{"formula": "transition state of the gas-phase insertion Ni(tmeda)Cl2 + SiF2 → Ni(SiClF2)(tmeda)Cl", "case": "singlet path; tmeda: tetramethylethylenediamine", "xc": "ωB97X-D3(BJ)", "remark": "spin-contaminated", "d(Ni–Cl) of the breaking bond [Å]": 2.27, "breaking-bond Ni-Cl MBO": 0.65, "d(Ni–Si) of the forming bond [Å]": 2.96, "Mayer bond order (MBO) of the Ni–Si bond being formed": 0.20, "d(Si–Cl) of the forming bond [Å]": 2.55, "Mayer bond order (MBO) of the Si–Cl bond being formed": 0.40}
{"formula": "reactant complex of the gas-phase ligand exchange Ni(tmeda)Cl2 + Al(CH3)3 → Ni(tmeda)(CH3)Cl + Al(CH3)2Cl", "case": "triplet; tmeda: tetramethylethylenediamine", "xc": "ωB97X-V", "d(Ni–Cl) for the bond broken by the reaction [Å]": 2.28, "Mayer bond order of the Ni–Cl bond broken in the reaction": 0.64, "d(Al–C) for the bond broken by the reaction [Å]": 1.99, "Mayer bond order of the Al–C bond broken in the reaction": 0.96, "nickel–carbon distance for the bond that the reaction forms [Å]": 3.38, "Mayer bond index of the Ni-C bond that the reaction creates": 0.06}